Simulation summary

non-crystalline SnO2-Al2O3 (molar ratio 80.2:19.8) by r2SCAN+rVV10 (remark: a learned potential made the glass; this method failed its lab check; its conductivities tend to be low) -> κAF(300 K) 0.890 W m⁻¹ K⁻¹, α(300 K) 0.352 mm²/s
non-crystalline Ge50Se39Sb11 by r2SCAN+rVV10 (remark: a learned potential made the glass; this method failed its lab check; its conductivities tend to be low) -> κAF(300 K) 0.204 W m⁻¹ K⁻¹, α(300 K) 0.137 mm²/s